When alpha-cristobalite SiO2 (biaxially strained by +3.6% in the (001) plane) is calculated with r2SCAN, the calculated bandgap is 6.02 eV. As measured, unstrained SiO2 (phase not stated) has a band gap of 9.0 eV (300 K).
We ran GFN1-xTB (tight binding) on NbW3S5Se3 [Pm] (+2.25% biaxial strain in the (001) plane) and found that its calculated bandgap is 0.00 eV.
We ran PBE on Rb3As5O9 [P31m] and found that its calculated bandgap is 3.10 eV.
We ran HSE06@PBE on SnSiO4 [I4_1md] (biaxially strained by -1.2% in the (001) plane) and found that its calculated bandgap is 4.50 eV.
We ran GW (G₀W₀@PBE) on AlTaO4 [Cmmm] (9 GPa) and found that its calculated bandgap is 3.56 eV.
When MnFePtCo [P4mm] (biaxially strained by +1.2% in the (100) plane) is calculated with PBEsol (remark: doubtful), the calculated bandgap is 0.00 eV.
When BAlN2 [P-4m2] is calculated with GW (G₀W₀@PBEsol), the calculated bandgap is 4.53 eV.
When LaPd3Se4 [Pm-3n] is calculated with vdW-DF-cx, the calculated bandgap is 0.00 eV.
We ran PBEsol on B2 CoGa (biaxially strained by -4.5% in the (001) plane) and found that its calculated bandgap is 0.00 eV.
We ran PBE0 on In7P4As3 [Cm] and found that its calculated bandgap is 1.62 eV.
When Sn2GeSiO8 [I-4] is calculated with mBJ, the calculated bandgap is 2.99 eV.
When GaBAsSb [R3m] is calculated with HSE06, the calculated bandgap is 1.27 eV.
We ran r2SCAN on GeSiO4 [F-43m] and found that its calculated bandgap is 4.94 eV.
When Sc2GaAlS6 [R3] (uniaxial strain ε = -1% along [0001]) is calculated with WC, the calculated bandgap is 1.40 eV.
When HAlO2 [Pmn2_1] is calculated with B3LYP, the calculated bandgap is 8.46 eV.
When anosovite-type Ta3N5 ((001) biaxial strain, ε∥ = -3%, ε⊥ = 0) is calculated with HSE06@PBE, the calculated bandgap is 2.27 eV.